| formula | symmetry | theory | DOS at EF [per eV per atom] |
|---|---|---|---|
| Sr₆PtSb₂ | #189 | r2SCAN+rVV10 | 0.36 |